Simulation summary

bare (110)-oriented tungsten surface, C atom (bonded to 2 C and N, and to W of the surface; C-C 1.42 to 1.46 Å, C-N 1.44 Å, C-surface W 2.43 Å) of intact adsorbed benzotriazole, adsorbed at an areal density of 0.88/nm²; RPBE ΔSCF on r2SCAN+rVV10 geometries (remark: its lab check passed, but had no case like this); C 1s core-level binding energy relative to EF (calibrated against one experimental peak): 285.76 eV
the reaction SiH3N(CH3)2* → SiH2N(CH3)2* + H* on Si-terminated TaSi2(10-12) precovered with 7.9 CH3O per nm², 1.53 nm² cell; harmonic transition-state theory on rev-vdW-DF2 (remark: this method missed its lab check on clean surfaces' barriers; the layer has a lower arrangement that the search missed; the surface itself rearranges; counts from the reactant's rearranged layer; the top may be too high, as its layer is in a higher form than the reactant's; the search may have missed a lower arrangement of the layer; may include a further rebuilding of the surface; may be too fast, as any rise to the separated fragments isn't counted); log10 of the reactive sticking probability at 300 °C, assuming no blocking by the layer: -13.6
Sn(NMe2)4 adsorbed on hydroxylated β-Ga2O3(010), with 5.8 terminal OH and 5.8 bridging OH per nm², molecular adsorption, coverage 0.73 nm⁻²; RPBE-D3//r2SCAN+rVV10 (remark: not checked against measurements); adsorption energy (negative if bound): -1.20 eV
the reaction Cu(dmap)2* → Cu(CH3N(CH3)CH2CH(CH2)O)(dmap)* + H* on Al-terminated θ-CuAl2(001) precovered with 16.4 H per nm², 1.83 nm² cell, dmap: 1-dimethylamino-2-propoxide; r2SCAN+rVV10//rev-vdW-DF2 (remark: the same calculation in rev-vdW-DF2 missed its lab check on clean surfaces' barriers; the barrier may be far too high, as the path may not begin at the reactant's lowest pose; the surface itself rearranges; the layer rearranges into a higher form than its reference, and a lower one may exist; may include a further rebuilding of the surface); apparent activation energy relative to the gas-phase reactant: -0.57 eV; transition-state energy relative to that on the clean surface, both referenced to the gas phase: 2.53 eV